Task: estimate the r²SCAN result for N at a vacancy trap on the Al sublattice of nickel monoaluminide (NiAl) in No. 221 (remark: not checked against measurements; the lone vacancy reconstructs, with one Ni atom moved from its own site to a site of Al).
Answer: common logarithm of the vacancy content per matrix atom that puts half of the N in N–vacancy complexes at 100 °C -16.0, common logarithm of the vacancy content per matrix atom that puts half of the N in N–vacancy complexes at 400 °C -8.9 and common logarithm of the vacancy content per matrix atom that puts half of the N in N–vacancy complexes at 800 °C -5.6

Task: estimate the RPBE on rescaled r2SCAN geometries result for N trapped at a vacancy of Si in NiSi in Pnma (remark: not checked against measurements).
Answer: common logarithm of the vacancy content per matrix atom that puts half of the N in N–vacancy complexes at 100 °C -9.4, common logarithm of the vacancy content per matrix atom that puts half of the N in N–vacancy complexes at 400 °C -5.5 and common logarithm of the vacancy content per matrix atom that puts half of the N in N–vacancy complexes at 800 °C -3.6

Task: estimate the r2SCAN+rVV10 on rescaled r2SCAN geometries result for N at a vacancy trap on the Al sublattice of scandium trialuminide (Al3Sc) in No. 221 (remark: not checked against measurements).
Answer: common logarithm of the vacancy content per matrix atom that puts half of the N in N–vacancy complexes at 100 °C -9.8, common logarithm of the vacancy content per matrix atom that puts half of the N in N–vacancy complexes at 400 °C -5.7 and common logarithm of the vacancy content per matrix atom that puts half of the N in N–vacancy complexes at 800 °C -3.8

Q: What does RPBE on rescaled r2SCAN geometries give for N at a vacancy trap on the Al sublattice of titanium trialuminide (TiAl3) in No. 139 (energetically most favorable Al site) (remark: not checked against measurements)?
A: The common logarithm of the vacancy content per matrix atom that puts half of the N in N–vacancy complexes at 100 °C is -13.9, the common logarithm of the vacancy content per matrix atom that puts half of the N in N–vacancy complexes at 400 °C is -8.0 and the common logarithm of the vacancy content per matrix atom that puts half of the N in N–vacancy complexes at 800 °C is -5.3.

Task: estimate the r²SCAN result for N at a vacancy trap on the Pt sublattice of platinum dialuminide (PtAl2) in No. 225 (remark: not checked against measurements; a lower, broken-up form of the interstitial isn't counted).
Answer: common logarithm of the vacancy content per matrix atom that puts half of the N in N–vacancy complexes at 100 °C -37.5, common logarithm of the vacancy content per matrix atom that puts half of the N in N–vacancy complexes at 400 °C -21.1 and common logarithm of the vacancy content per matrix atom that puts half of the N in N–vacancy complexes at 800 °C -13.4

Q: What does PBEsol on rescaled r2SCAN geometries give for N at a vacancy trap on the Au sublattice of purple plague (AuAl2) in No. 225 (remark: not checked against measurements)?
A: The common logarithm of the vacancy content per matrix atom that puts half of the N in N–vacancy complexes at 100 °C is -30.2, the common logarithm of the vacancy content per matrix atom that puts half of the N in N–vacancy complexes at 400 °C is -16.7 and the common logarithm of the vacancy content per matrix atom that puts half of the N in N–vacancy complexes at 800 °C is -10.5.